First-principles data

## bare Cu(111), ordered monolayer of the thiol C12H23F3S (R-SH → RS* + ½ H2, R = 12,12,12-trifluorododecyl), 3.04 molecules per nm², 1 per cell
BEEF-vdW on rev-vdW-DF2 geometries results
remark: not checked against measurements; without the metal adatoms that real thiolates bind
ΔE_rxn per molecule (vs uncoated surface + gas, negative if favourable): -1.48 eV

## bare monoclinic HfO2(001), ordered monolayer of the carboxylic acid C13H26O2 (R-COOH → RCOO* + H*, R = dodecyl, H* on a surface anion), 3.79 molecules per nm², 1 per cell
BEEF-vdW on rev-vdW-DF2 geometries results
remark: not checked against measurements; includes a rearrangement of the surface
ΔE_rxn per molecule (vs uncoated surface + gas, negative if favourable): -2.50 eV

## (0001) face of α-quartz (SiO2) carrying 9.7 geminal silanol groups per square nanometre, ordered monolayer of the silanetriol C11H26O3Si (O-H* + R-Si(OH)3 → O-Si(OH)2R* + H2O, R = undecyl), 3.25 molecules per nm², 2 per cell
rev-vdW-DF2 results
remark: not checked against measurements; the silanes aren't cross-linked; includes a rearrangement of the surface
ΔE_rxn per molecule (vs uncoated surface + gas, negative if favourable): -1.20 eV
ΔE_rxn per unit area (vs uncoated surface + gas, negative if exothermic): -3.9 eV/nm²

## bare rutile TiO2(110), ordered monolayer of the thiol C8H18S (R-SH → RS* + H*, R = octyl, H* on a surface anion), 5.23 molecules per nm², 2 per cell
rev-vdW-DF2 results
remark: not checked against measurements; sensitive to the slab's thickness; not every molecule is bonded to the surface; protons moved, so the layer isn't quite the equation's product
ΔE_rxn per molecule (vs uncoated surface + gas, negative if favourable): -1.21 eV
ΔE_rxn per unit area (vs uncoated surface + gas, negative if exothermic): -6.3 eV/nm²

## pristine (111) face of Cu2O, ordered monolayer of the amine C10H6F17N (R-NH2 → RNH2*, R = 1H,1H,2H,2H-perfluorodecyl), 2.15 molecules per nm², 2 per cell
r2SCAN+rVV10 on rev-vdW-DF2 geometries results
remark: not checked against measurements; a non-stoichiometric surface may be more stable; includes a rearrangement of the surface
ΔE_rxn per molecule (vs uncoated surface + gas, negative if favourable): -2.57 eV

## bare Mo(110), ordered monolayer of the amine C10H6F17N (R-NH2 → RNH2*, R = 1H,1H,2H,2H-perfluorodecyl), 2.38 molecules per nm², 1 per cell
BEEF-vdW on rev-vdW-DF2 geometries results
remark: not checked against measurements
ΔE_rxn per molecule (vs uncoated surface + gas, negative if favourable): -1.75 eV
WF of the uncoated surface: 4.79 eV

## pristine α-Al2O3(0001), ordered monolayer of the phosphonic acid C18H39O3P (R-PO(OH)2 → RPO3H* + H*, R = octadecyl, H* on a surface anion), 3.41 molecules per nm², 2 per cell
optB88-vdW on rev-vdW-DF2 geometries results
remark: not checked against measurements; protons moved, so the layer isn't quite the equation's product; includes a rearrangement of the surface
ΔE_rxn per molecule (vs uncoated surface + gas, negative if favourable): -5.73 eV

## clean W(110), ordered monolayer of the thiol C2H6S (R-SH → RS* + ½ H2, R = ethyl), 4.72 molecules per nm², 1 per cell
rev-vdW-DF2 results
remark: not checked against measurements
ΔE_rxn per molecule (vs uncoated surface + gas, negative if favourable): -2.51 eV
ΔE_rxn per unit area (vs uncoated surface + gas, negative if exothermic): -11.8 eV/nm²
WF of the uncoated surface: 5.10 eV

## bare Ru(0001), ordered monolayer of the carboxylic acid C12H24O3 (R-COOH → RCOO* + ½ H2, R = 11-hydroxyundecyl), 5.29 molecules per nm², 1 per cell
r2SCAN+rVV10 on rev-vdW-DF2 geometries results
remark: not checked against measurements
ΔE_rxn per molecule (vs uncoated surface + gas, negative if favourable): -2.32 eV
WF of the uncoated surface: 5.16 eV

## clean Co(0001), ordered monolayer of the phosphonic acid C11H25O4P (R-PO(OH)2 → RPO3H* + ½ H2, R = 11-hydroxyundecyl), 3.17 molecules per nm², 1 per cell
r2SCAN+rVV10 on rev-vdW-DF2 geometries results
remark: not checked against measurements
ΔE_rxn per molecule (vs uncoated surface + gas, negative if favourable): -2.72 eV
WF of the uncoated surface: 5.11 eV

## bare Au(111), ordered monolayer of the thiol C18H38S (R-SH → RS* + ½ H2, R = octadecyl), 5.49 molecules per nm², 2 per cell
BEEF-vdW on rev-vdW-DF2 geometries results
remark: not checked against measurements; without the metal adatoms that real thiolates bind; without the herringbone reconstruction
ΔE_rxn per molecule (vs uncoated surface + gas, negative if favourable): -0.98 eV

## clean Ag(111), ordered monolayer of the phosphonic acid C4H11O3P (R-PO(OH)2 → RPO3H* + ½ H2, R = butyl), 3.47 molecules per nm², 1 per cell
BEEF-vdW on rev-vdW-DF2 geometries results
remark: not checked against measurements
ΔE_rxn per molecule (vs uncoated surface + gas, negative if favourable): -0.93 eV
WF of the uncoated surface: 4.68 eV

## pristine (100) face of TiN, ordered monolayer of the thiol C18H38S (R-SH → RS* + ½ H2, R = octadecyl), 4.48 molecules per nm², 2 per cell
rev-vdW-DF2 results
remark: not checked against measurements
ΔE_rxn per molecule (vs uncoated surface + gas, negative if favourable): -2.68 eV
ΔE_rxn per unit area (vs uncoated surface + gas, negative if exothermic): -12.0 eV/nm²
WF of the uncoated surface: 3.19 eV

## pristine m-WO3(001), ordered monolayer of the phosphonic acid C10H6F17O3P (R-PO(OH)2 → RPO3H* + H*, R = 1H,1H,2H,2H-perfluorodecyl, H* on a surface anion), 3.69 molecules per nm², 2 per cell
BEEF-vdW on rev-vdW-DF2 geometries results
remark: not checked against measurements; protons moved, so the layer isn't quite the equation's product
ΔE_rxn per molecule (vs uncoated surface + gas, negative if favourable): -2.28 eV